hexagonal TaS2(0001) deposited on hexagonal NbN(10-11), fit 4 by r²SCAN+rVV10 => work of separation W_sep 3.06 J m-2, shortest interatomic distance across the interface 2.45 Å, ΔΦ (film relative to the substrate) 2.46 eV
orthorhombic perovskite NaMgF3(010) deposited on rhombohedral La4Ti3O12(10-14) by r²SCAN+rVV10 => work of separation W_sep 1.06 J m-2, shortest interatomic distance across the interface 1.93 Å, interfacial dipole -0.299 eV
I4/mmm Gd2BiO2(001) on Fm-3m NaCl(100) by r²SCAN+rVV10 (remark: this method failed a lab check: work of separation) => work of separation W_sep 0.374 J m-2
Fm-3m SrSe(100) on P-3m1 SrMg2As2(10-11) by r²SCAN+rVV10 => work of separation W_sep 0.679 J m-2, shortest interatomic distance across the interface 2.64 Å, interfacial dipole -0.309 eV
Pm-3m KMgF3(100) on Pnma SrSnO3(010) by r²SCAN+rVV10 => work of separation W_sep 2.05 J m-2, shortest interatomic distance across the interface 1.95 Å, interfacial dipole 0.508 eV
B2 HoRh(110) deposited on B1 KI(100) by r²SCAN+rVV10 (remark: this method failed a lab check: work of separation) => work of separation W_sep 0.667 J m-2
orthorhombic Pd7Se4(110) deposited on hexagonal ZnO(10-10) by r²SCAN+rVV10 (remark: this method failed a lab check: work of separation) => work of separation W_sep 1.32 J m-2
fcc Pd(100) deposited on monoclinic AlGa3N4(010) [wurtzite (11-20)] by r²SCAN+rVV10 (remark: this method failed a lab check: work of separation) => work of separation W_sep 2.37 J m-2